At the ωB97M-V/C-PCM//B3LYP-D4 level, the Si(OH)F2-OSiH3 + 2 HF reaction (aqueous, Si-O cleavage, SiO2 cluster model) (microsolvated by 3 additional H2O, c(preassociated etchant) = 1 mol/L, associative path) (remark: this method missed its lab check) shows a G_rel of the reactant complex (RC) at 25 °C, with the infinitely separated reactants set to zero of 42.4 kJ/mol, a ΔG_TS1 relative to the sum of the isolated reactants (Si–F bond making, T = 25 °C) of 50.1 kJ/mol, a relative free energy ΔG of the adduct IM1 at 25 °C (separated reactants taken as zero) of 27.5 kJ/mol, a G_rel of the 2nd TS (2 H transfers, T = 25 °C, zero at isolated reactants) of 38.8 kJ/mol, a G(INT2, adduct) − G(separated reactants) at 25 °C of 33.0 kJ/mol and a Gibbs energy of the fourth transition state relative to the separated reactants (Si-F forms and H transfer, 25 °C) of 35.1 kJ/mol.
According to r²SCAN-D4/SMD//B3LYP-D4, the aqueous cleavage of the Ga-O bond of Ga(OH)2(H2O)-OSi(OH)3 (a cluster model of a silicate of Ga) by HF2⁻ (3 further explicit waters, etchant at 1 mol/L, a path on which the metal first binds the new group) (remark: this method missed its lab check; includes the metal's uptake of water; the metal may hold too few waters; forms with a further bridge, which can be much lower, were left out) has a G_rel of the reactant complex (RC) at 25 °C, with the infinitely separated reactants set to zero of -33.1 kJ/mol, a relative Gibbs energy of TS1 (Ga-F bond forming and H transfer, 25 °C, separated reactants taken as zero) of -10.6 kJ/mol, a ΔG for forming the first intermediate, with the bond unbroken and a new non-water ligand on the metal, from the separate reactants at 25 °C of -49.2 kJ/mol, a ΔG of TS2 vs. separated reactants (Ga–F formation, 25 °C) of -14.5 kJ/mol, a Gibbs free energy of the second intermediate (bond intact, new non-water ligand on the metal) relative to the separated reactants at 25 °C of -56.1 kJ/mol and a Gibbs free energy of TS3 (H transfer) relative to the separated reactants at 25 °C of -27.9 kJ/mol.
At the PBE0-D3(BJ)/SMD//B3LYP-D4 level, the aqueous cleavage of the Y-O bond of Y(OH)2(H2O)-OSi(OH)3 (a cluster model of a silicate of Y) by water (hydrolyzed in pure water, 3 more waters included explicitly) (remark: this method missed its lab check; includes the metal's uptake of water; the metal may hold too few waters; forms with a further bridge, which can be much lower, were left out) shows a G_rel of the reactant complex (RC) at 25 °C, with the infinitely separated reactants set to zero of -35.9 kJ/mol, a Gibbs free energy of activation for Y–O bond cleavage at 25 °C relative to the separated reactants of 2.2 kJ/mol and a G_rel of the product complex (25 °C, reference: infinitely separated reactants) of -20.6 kJ/mol.
According to LC-ωPBE-D3(BJ)/SMD//B3LYP-D4, Si–H bond cleavage in the silicon cluster model Si(SiH3)2(OH)-H by HF2⁻ in aqueous solution (associative pathway, 3 additional explicit waters, etchant concentration 1 mol/L) (remark: this method missed its lab check) has a G_rel of the reactant complex (RC) at 25 °C, with the infinitely separated reactants set to zero of 20.9 kJ/mol, a ΔG_TS1 relative to the sum of the isolated reactants (Si–F bond making, T = 25 °C) of 59.7 kJ/mol, a Gibbs energy of the addition intermediate at 25 °C measured from the isolated reactants of 37.7 kJ/mol, a Gibbs free energy of TS2 (Si–H bond cleavage with H transfer) relative to the separated reactants at 25 °C of 56.6 kJ/mol and a G_rel of the product complex (25 °C, reference: infinitely separated reactants) of -49.9 kJ/mol.
At the DLPNO-CCSD(T)/CBS//B3LYP-D4 plus ωB97M-V/SMD solvation level, B-O bond cleavage in B(OH)2-OSi(OH)3 (a borosilicate glass cluster model) by F⁻ in aqueous solution (associative pathway, 3 additional explicit waters, etchant concentration 1 mol/L) (remark: this method missed its lab check) shows a G_rel of the reactant complex (RC) at 25 °C, with the infinitely separated reactants set to zero of 13.0 kJ/mol, a ΔG_TS1 relative to the sum of the isolated reactants (B–F bond making, T = 25 °C) of 36.0 kJ/mol, a Gibbs energy of the addition intermediate at 25 °C measured from the isolated reactants of 0.4 kJ/mol, a Gibbs energy at 25 °C of the second transition state, where the boron–oxygen bond breaks, referenced to infinitely separated reactants of 68.4 kJ/mol and a G_rel of the product complex (25 °C, reference: infinitely separated reactants) of 10.8 kJ/mol.
At the r²SCAN-D4/SMD//B3LYP-D4 level, the attack of NH3(aq) that breaks the Si–N bond of Si(OH)3-N(SiH3)2 (a cluster representing silicon nitride) (associative pathway, 3 additional explicit waters, etchant concentration 1 mol/L) (remark: this method missed its lab check) shows a G_rel of the reactant complex (RC) at 25 °C, with the infinitely separated reactants set to zero of 9.1 kJ/mol, a ΔG_TS1 relative to the sum of the isolated reactants (Si–N bond making, T = 25 °C) of 107.4 kJ/mol, a Gibbs energy of the addition intermediate at 25 °C measured from the isolated reactants of 85.7 kJ/mol and a G_rel of the product complex (25 °C, reference: infinitely separated reactants) of 13.1 kJ/mol.
At the r²SCAN-D4/SMD//B3LYP-D4 level, Si-H oxidation in Si(GeH3)2(SiH3)-H (SiGe model cluster) by CH3COOOH(aq) (microsolvated by 3 additional waters, 1 mol/L etchant, concerted oxidation) (remark: this method missed its lab check) shows a G_rel of the reactant complex (RC) at 25 °C, with the infinitely separated reactants set to zero of 23.8 kJ/mol, a Gibbs energy of the transition state relative to the separated reactants (Si-O forms, H-O forms, Si-H breaks, O-O breaks and H transfer, 25 °C) of 73.8 kJ/mol and a G_rel of the product complex (25 °C, reference: infinitely separated reactants) of -374.4 kJ/mol.
At the ωB97M-V/C-PCM//B3LYP-D4 level, aqueous Ti-O scission with Cl⁻ as the etching species (Ti(OH)3-OTi(OH)3 cluster for TiO2) (microsolvated by 3 extra waters, 1 mol/L etchant, metal binds the entering ligand first) (remark: this method missed its lab check; includes the metal's uptake of water; the metal may hold too few waters; forms with a further bridge, which can be much lower, were left out) shows a G_rel of the reactant complex (RC) at 25 °C, with the infinitely separated reactants set to zero of -2.7 kJ/mol, a ΔG_TS1 relative to the sum of the isolated reactants (Ti–Cl bond making, T = 25 °C) of 61.8 kJ/mol, a ΔG(INT) relative to isolated reactants (bond unbroken, new metal-bound group other than H₂O, T = 25 °C) of 40.0 kJ/mol, a Gibbs energy at 25 °C of the second transition state, where the titanium–oxygen bond breaks, referenced to infinitely separated reactants of 58.0 kJ/mol and a G_rel of the product complex (25 °C, reference: infinitely separated reactants) of 44.9 kJ/mol.
According to ωB97M-V/C-PCM//B3LYP-D4, the wet-etch step in which H3PO4 in water breaks the Si-O bond of the SiO2 cluster model SiF3-OSi(OH)F2 (associative pathway, 3 additional explicit waters, etchant concentration 1 mol/L) (remark: this method missed its lab check) has a G_rel of the reactant complex (RC) at 25 °C, with the infinitely separated reactants set to zero of 4.5 kJ/mol, a relative free energy ΔG of the adduct IM1 at 25 °C (separated reactants taken as zero) of -7.5 kJ/mol, a ΔG of TS2 vs. separated reactants (Si–O formation, 25 °C) of 11.6 kJ/mol, a G(INT2, adduct) − G(separated reactants) at 25 °C of 20.9 kJ/mol, a free energy of the third transition state (Si-O bond breaking with hydrogen transfer) with respect to the isolated reactants at 25 °C of 44.0 kJ/mol and a G_rel of the product complex (25 °C, reference: infinitely separated reactants) of 33.8 kJ/mol.
According to ωB97M-V/SMD//B3LYP-D4, the aqueous cleavage of the Si-N bond of Si(NH2)2F-NHSiH3 (a cluster model of silicon nitride) by H3PO4 (no further explicit waters, etchant at 1 mol/L, associative path) (remark: this method missed its lab check) has a G_rel of the reactant complex (RC) at 25 °C, with the infinitely separated reactants set to zero of -3.4 kJ/mol, a ΔG_TS1 relative to the sum of the isolated reactants (Si–O bond making, T = 25 °C) of 0.3 kJ/mol, a relative free energy ΔG of the adduct IM1 at 25 °C (separated reactants taken as zero) of -44.0 kJ/mol, a Gibbs free energy of the second transition state (H transfer) relative to the separated reactants at 25 °C of -27.5 kJ/mol, a G(INT2, adduct) − G(separated reactants) at 25 °C of -50.7 kJ/mol and a Gibbs free energy of TS3 (Si-N bond cleavage) relative to the separated reactants at 25 °C of -18.0 kJ/mol.
At the PBE0-D3(BJ)/SMD//B3LYP-D4 level, the aqueous-phase reaction of H2O with SiH2F-SiH3 (Si cluster model) that breaks the Si-Si bond (+3 explicit H2O, pure H2O, associative) (remark: this method missed its lab check) shows a G_rel of the reactant complex (RC) at 25 °C, with the infinitely separated reactants set to zero of 17.3 kJ/mol, a relative free energy ΔG of the adduct IM1 at 25 °C (separated reactants taken as zero) of 62.0 kJ/mol, a relative free energy of the bond-cleaved second intermediate bearing a new group on its center (25 °C, sum of isolated reactants set to zero) of 75.4 kJ/mol, a Gibbs energy ΔG of transition state 3 (involving 3 hydrogen transfers) at 25 °C referenced to the reactants at infinite separation of 75.0 kJ/mol and a G_rel of the product complex (25 °C, reference: infinitely separated reactants) of -76.6 kJ/mol.
At the LC-ωPBE-D3(BJ)/SMD//B3LYP-D4 level, the aqueous cleavage of the Si-C bond of Si(OH)3-CH2SiH3 (a cluster model of SiC or SiCO) by OH⁻ (6 further explicit waters, etchant at 1 mol/L, associative path) (remark: this method missed its lab check) shows a G_rel of the reactant complex (RC) at 25 °C, with the infinitely separated reactants set to zero of -15.4 kJ/mol, a ΔG_TS1 relative to the sum of the isolated reactants (Si–O bond making, T = 25 °C) of 47.4 kJ/mol, a Gibbs energy of the addition intermediate at 25 °C measured from the isolated reactants of 32.6 kJ/mol, a relative free energy of TS2 at 25 °C (Si-C cleavage and H transfer, separated reactants taken as zero) of 109.1 kJ/mol and a G_rel of the product complex (25 °C, reference: infinitely separated reactants) of -83.6 kJ/mol.